[r2SCAN] PbBiO2Br (lead bismuth oxybromide) (Amm2): net magnetic moment μ = 0.00 μB/atom
[PBEsol] Cu6Sb (P4/mmm): net magnetic moment μ = 0.00 μB/atom
[PBEsol] InNaSe2 (I-42d): net magnetic moment μ = 0.00 μB/atom
[PBE] CuSiZr (P63/mmc): net magnetic moment μ = 0.00 μB/atom
[rev-vdW-DF2] FNSr (C2/m): net magnetic moment μ = 0.00 μB/atom
[r2SCAN] Fe2Th (Fd-3m): net magnetic moment μ = 1.25 μB/atom
[r2SCAN+rVV10] Bi5Ca3Hf (P63/mcm): net magnetic moment μ = 0.00 μB/atom
[r2SCAN] Li3CdO (R3m): net magnetic moment μ = 0.00 μB/atom
[r2SCAN] willemite-II Si3N4 (I-43d): net magnetic moment μ = 0.00 μB/atom
[r2SCAN] Al4GaO20Sb5 (C2/m): net magnetic moment μ = 0.00 μB/atom
[r2SCAN] Co2Ge2Sc (I4/mmm) (remark: the magnetic order is undecided): net magnetic moment μ = 0.00 μB/atom
[r2SCAN] PaCP (P4/nmm): net magnetic moment μ = 0.00 μB/atom
[r2SCAN+rVV10] SbOBr (antimonyl bromide) (Pbcm): net magnetic moment μ = 0.00 μB/atom
[r2SCAN] KP2Pt2 (I4/mmm): net magnetic moment μ = 0.00 μB/atom
[r2SCAN] H3Na2Pd (Immm): net magnetic moment μ = 0.00 μB/atom
[r2SCAN+rVV10] FeSi-type SbZr: net magnetic moment μ = 0.00 μB/atom
[r2SCAN] AcGeRu (P4/nmm): net magnetic moment μ = 0.00 μB/atom
[r2SCAN] Hf2Hg (I4/mmm): net magnetic moment μ = 0.00 μB/atom
[r2SCAN+rVV10] Tl2SnSb2S6 (P-3): net magnetic moment μ = 0.00 μB/atom
[r2SCAN] LuOPZn (P4/nmm): net magnetic moment μ = 0.00 μB/atom
[PBEsol] Ag2Bi2CaSr (P21/m): net magnetic moment μ = 0.00 μB/atom
[r2SCAN+rVV10] Be(N3)Br (C2/m): net magnetic moment μ = 0.00 μB/atom
[r2SCAN] Ca4Au5Ge3 (Cm): net magnetic moment μ = 0.00 μB/atom
[r2SCAN] LiMoO6Ta (P21/c): net magnetic moment μ = 0.00 μB/atom
[r2SCAN+rVV10] Bi2CaK4 (R-3m): net magnetic moment μ = 0.00 μB/atom
[PBEsol] IrLiSn2 (Fm-3m): net magnetic moment μ = 0.00 μB/atom
[r2SCAN+rVV10] Cs2PtTe (P-3m1): net magnetic moment μ = 0.00 μB/atom
[r2SCAN] La2Sn2O7 (Fd-3m): net magnetic moment μ = 0.00 μB/atom
[vdW-DF-cx] Sn2TaS2 (R3m): net magnetic moment μ = 0.00 μB/atom
[r2SCAN+rVV10] As4Be2Ca3Cu2 (P-3m1): net magnetic moment μ = 0.00 μB/atom
[r2SCAN] Ruddlesden-Popper Al2La2O7Sr: net magnetic moment μ = 0.00 μB/atom
[LDA] GeMg2P4Sn (I-4): net magnetic moment μ = 0.00 μB/atom